First-principles data

Q: What does HSE06 (partly with r²SCAN force constants) + T-matrix and Boltzmann transport give for O on N's site in wurtzite AlN (P63mc) (charge +1, no free-carrier scattering, 1e20 defects/cm³) (remark: the same calculation in r2SCAN missed its lab check on dopants that give free carriers; the defect's scattering is probably a little low)?
A: The mean phonon-defect scattering rate from the force-constant change alone (2 THz) is 0.024 ns⁻¹, the mean phonon-defect scattering rate from the force-constant change alone (3 THz) is 0.15 ns⁻¹, the mean phonon-defect scattering rate from the force-constant change alone (4 THz) is 0.51 ns⁻¹, the mean phonon-defect scattering rate from the force-constant change alone (6 THz) is 3.5 ns⁻¹, the mean phonon-defect scattering rate from the force-constant change alone (8 THz) is 27 ns⁻¹ and the mean phonon-defect scattering rate from the force-constant change alone (12 THz) is 26 ns⁻¹.